{"compound": "wurtzite aluminium nitride", "space_group": "P6_3mc, no. 186", "system": "Tc replacing Al (Tc_Al), charge +2, spin 1, about C3v symmetry, nucleus: N with 4 Al at 1.88 to 1.96 Å, 2.92 Å from the atom with the most spin", "method": "HSE", "¹⁴N isotropic hyperfine coupling constant [MHz]": -0.56, "axial part b of the ¹⁴N hyperfine interaction (A∥ = a_iso + 2b) [MHz]": 0.09, "CQ(¹⁴N) [MHz]": 0.57, "EFG asymmetry (Vxx − Vyy)/Vzz": 0.00, "Voronoi spin population of the atom [electrons]": -0.005, "spin-up minus spin-down p occupation in the atom's PAW sphere [electrons]": -0.004}